Computed values

[rev-vdW-DF2] CHCHC(C)O* on Mo(321): shortest bond from adsorbate C to surface Mo = 2.04 Å, shortest bond from adsorbate O to surface Mo = 2.16 Å, shortest bond from adsorbate H to surface Mo = 2.08 Å, longest C-C bond length within the adsorbate = 1.47 Å, C-O bond length within the adsorbate = 1.39 Å, longest C-H bond length within the adsorbate = 1.14 Å